{"compound": "a-InGaZnO4 cooled at a rate of 270 × 10¹² K/s", "system": "Zn atom (bonded to 5 O; to 4 O without the defect; 3.99 Å from the defect) at interstitial H (charge -1; as H on metal; nearest metals Zn at 1.6 Å, In at 1.8 Å, Zn at 3.0 Å, Ga at 3.2 Å and In at 3.3 Å)", "method": "r2SCAN", "remark": "not checked against measurements; a learned potential made the glass; usually not the lowest form at this charge; includes a lasting rearrangement of the glass; without the cell's charged background, about 0.2 eV higher per unit of positive charge; with the core hole its sign may differ", "initial-state Zn 1s binding-energy shift (relative to its element's mean in the defect-free film) [eV]": -0.74, "initial-state Zn 1s binding-energy shift (relative to the same atom without the defect) [eV]": -0.56}